Computed values

We ran r²SCAN on monoclinic Na-Zn-Sn compound Na2ZnSn5 (space group #5) and found that its density is 5.16 g/cm³ and its cohesive energy is 2.66 eV/atom.
When rhombohedral NiMnCl6 (nickel manganese chloride) (space group #148) is calculated with r²SCAN+U+rVV10, the volume is 20.1 Å³/atom.
We ran r²SCAN+D4 on monoclinic C2HPN2 (space group #8) and found that its magnetic moment is 0.00 μB/atom.
We ran HSE on hexagonal SnTa2WS6 (tin tantalum tungsten sulfide) (space group #182) and found that its theoretical band gap is 0.92 eV.
We ran r²SCAN+rVV10 on orthorhombic Na-Ga-Sn-Bi compound Na3Ga2Sn2Bi (space group #63) and found that its density is 5.23 g/cm³, its cohesive energy is 2.64 eV/atom and its states at Fermi level is 0.131 per eV per atom.
When hexagonal Rh5B4 (rhodium boride) (space group #194) is calculated with GGA-PBE, the formation energy is -0.37 eV/atom.
When monoclinic LiAgCoF6 (lithium silver cobalt fluoride) (space group #7) is calculated with r²SCAN, the formation energy is -2.10 eV/atom.
We ran r²SCAN on hexagonal KUF4 (potassium uranium fluoride) (space group #174) and found that its formation energy is -3.69 eV/atom.